First-principles data

Compound; Symmetry; System; Theory; Remark; Result
interstitial hydrogen in amorphous indium germanium oxide (In:Ge = 5:1); -; q = -1, H–In = 1.98 and 1.99 Å, nearest O at 2.46 Å from H; r2SCAN; "a learned potential made the glass; this method's wavenumbers just missed their lab check"; "highest harmonic wavenumber of H 1112 cm-1; Bader charge of H -0.46 e"
hydroxylated monoclinic HfO2(-111), with 2.3 terminal OH and 2.3 bridging OH per nm², then modified (OH replaced by Br: 0.8 per nm²); -; recoil ejection of Br from the surface, kick along the outward normal to the Br atom, which has 3 Br-Hf bonds to the surface and is outermost, 1.31 nm² cell at 0 K; r²SCAN molecular dynamics; "not checked against measurements; it probably comes clear as an ion, and the cost of making it neutral is counted"; "threshold recoil energy 5.50 eV; ratio of the threshold recoil energy to the frozen-atom removal energy 1.09"
elemental ruthenium; Fm3̄m, No. 225; [211] tensile deformation with full transverse and shear relaxation; r2SCAN; "not checked against measurements; in r2SCAN an instability sets in before the peak"; engineering tensile strain at the peak stress 19 %
amorphous Ga-Zn-O with Ga:Zn = 5:1; -; Zn atom (bonded to 4 O at 1.93 to 2.03 Å), quenched structure 7, no defects; LAK on r²SCAN geometries; "such values missed their lab check; a learned potential made the glass"; quadrupole coupling C_Q of ⁶⁷Zn 13.1 MHz
Sb_i in a-Si:H ([H] = 10 at.%); -; charge q = +1, average of all cells; r2SCAN; "a learned potential made the glass; a saddle is unconfirmed"; "net spin moment (at the transition state of migration) 0.0 μB; distance from Sb to its nearest atom (at the transition state of migration) 2.27 Å; strain energy of the glass (at the transition state of migration) 1.39 eV"
Re; P63/mmc; dissolved Cd; optB86b-vdW on r²SCAN geometries; the same calculation in r2SCAN missed its lab check on differences between solutes; equilibrium activation energy of diffusion by vacancies, from its most stable site 4.77 eV
OH-terminated α-cristobalite SiO₂(101) with 4.9 single Si-OH groups per nm²; -; "band of the Si-O stretch of OH bonded to Ru and Si (mixed with the bend of CH bonded to two C and Ru; one mode per cell) at the reacting site before the step O-Ru(C5H5)* + H2O + H2O → O-Ru(OH)* + CpH + H2O (earlier: RuCp2 binds at O-H and loses Cp as CpH), cell area 1.6 nm²"; rev-vdW-DF2; such values missed their lab check in r2SCAN+rVV10; harmonic wavenumber 836 cm-1
gaseous LaCl3(SMe2); -; name: trichloro(dimethyl sulfide)lanthanum; CCSD(T)//ωB97X-D3(BJ); not checked against measurements; "vertical ionization energy 10.44 eV; adiabatic ionization energy 9.01 eV; vertical electron affinity 0.29 eV; adiabatic electron affinity 0.87 eV; anion vertical detachment energy 1.26 eV"
rhombohedral perovskite lanthanum aluminium oxide; -; Nᵢ; r2SCAN; -; "distance from the N atom to its nearest neighbour, O (charge +3) 1.39 Å; distance from the N atom to its nearest neighbour, O (charge +2) 1.36 Å; distance from the N atom to its nearest neighbour, O (charge +1) 1.46 Å; distance from the N atom to its nearest neighbour, O (charge 0) 1.34 Å; distance from the N atom to its nearest neighbour, O (charge -1) 1.43 Å"
amorphous oxide with a metal composition of In:Ga:Zn = 1:4:1; -; "O atom (bonded to 3 Ga; 2.89 Å from the defect) at an O vacancy (charge +2; the missing O was bonded to 1 In, 2 Ga and 1 Zn; nearest metals Ga at 1.9 Å, Zn at 2.2 Å, In at 2.3 Å, Ga at 2.4 Å and Ga at 3.5 Å)"; HSE06 on r²SCAN geometries; "such values missed their lab check; a learned potential made the glass; includes a lasting rearrangement of the glass"; quadrupole coupling C_Q of ¹⁷O 5.80 MHz
TiN/o-Hf₀.₅Zr₀.₅O₂/TiN stack in short circuit ((001)-oriented Pca2_1 film, Ti-terminated (111) electrodes); -; 8 cation planes thick, ordered alloy, rock-salt TiN strained to fit the film, single domain, polarization counted from cubic fluorite, with Si in place of all the outermost cations at its top interface, polarized toward the top interface; PBEsol on r²SCAN+rVV10 geometries; "not checked against measurements; an interface reacted"; out-of-plane electric field in the film (negative if it opposes the polarization) -2.2 MV/cm
α-aluminum(III) oxide; R3̄c, No. 167; C(Al)-F(O) pair, charge +1, spin 1/2, about C1 symmetry, nucleus: O with 1 C at 1.40 Å and 3 Al at 1.98 to 2.19 Å, 1.4 Å from the atom with the most spin; HSE06; -; "isotropic ¹⁷O hyperfine coupling a -16.5 MHz; axial ¹⁷O hyperfine coupling b (A∥ = a + 2b) -13.2 MHz; quadrupole coupling eQVzz/h of ¹⁷O -8.98 MHz; field-gradient asymmetry η 0.29; net spin on the atom (in its Voronoi cell) 0.065 electrons; net s spin on the atom (in its PAW sphere) 0.002 electrons"
SiH₃SiHSiH₃ on Si-terminated CoSi₂(111) pre-covered with 4.0 Cp nm⁻²; -; surface cell area 1.49 nm²; rev-vdW-DF2; "a bond is so stretched that an adsorbate may be little more than its pieces; the layer rearranges into a higher form than its reference, and a lower one may exist; the layer has a lower arrangement that the search missed"; "shortest bond from adsorbate Si to surface Si 2.31 Å; shortest bond from adsorbate Si to surface Co 2.27 Å; shortest bond from adsorbate H to surface Co 1.51 Å; longest Si-H bond length within the adsorbate 1.50 Å; longest Si-Si bond length within the adsorbate 2.60 Å"
W(110) with O occupying threefold hollows at half-monolayer coverage, (2×1); -; "band of the symmetric W-N stretch of N bonded to two C and two W (mixed with the torsion of CH3 bonded to N; one mode per cell) at the reacting site after the step SiMe3(NMe2) → SiMe3* + NMe2*, cell area 1.1 nm²"; rev-vdW-DF2; the product may have lower forms; mean length of the stretching bonds 2.224 Å
the reaction ZrF4* + SiCl3* → ZrF3* + SiCl3F* on Si-terminated ZrSi2(021) (axes c < a < b); -; -; r²SCAN+rVV10//rev-vdW-DF2; "the same calculation in rev-vdW-DF2 missed its lab check; further bonds break past the saddle"; activation barrier from the separately adsorbed reactants 1.28 eV
β-Si₃N₄(0001) with 6.0 × 10¹⁴ F/cm² and 6.0 × 10¹⁴ NH/cm²; -; etch step (*N)2(*NH)SiF + HF(g) + H2O(g) → (*N)(*NH)SiF2 + *NH + H2O(g) (HF breaking the Si-N back bond (to *N), with H2O as the proton's relay), 1.50 nm² surface cell; transition-state theory on HSE06-D3(BJ)//r²SCAN+rVV10 with a CCSD(T) cluster correction; r2SCAN+rVV10 missed its lab check on barriers; "log10 of the rate constant of crossing the barrier in s⁻¹ (from the adsorbed state, 25 °C) -13.3; log10 of the rate constant of crossing the barrier in s⁻¹ (from the adsorbed state, 250 °C) -3.2; log10 of the rate constant of crossing the barrier in s⁻¹ (from the adsorbed state, 600 °C) 2.1"